First-principles data

At the r²SCAN level, an O atom (bonded to 1 In and 2 Zn; 3.98 Å from the defect) at interstitial H (charge +1; as a hydroxyl; nearest metals In at 2.6 Å, In at 2.6 Å, In at 2.8 Å, Ga at 3.3 Å and In at 3.3 Å) in a-InGaZnO4 (remark: not checked against measurements; a learned potential made the glass; without the cell's charged background, about 0.2 eV higher per unit of positive charge; with the core hole its sign may differ) shows an O 1s BE shift (initial state only) vs. mean O BE of the defect-free film of -0.32 eV and an initial-state ΔBE(O 1s) vs. the same atom without the defect of 0.24 eV.